formula & symmetry & system & theory & atomic volume [Å³ per atom] \\
\hline
Zr$_4$C$_2$SeS & P$\bar{3}$m1 & superlattice period 2 + 2 & MACE-MPA-0 (machine-learned potential) & 16 \\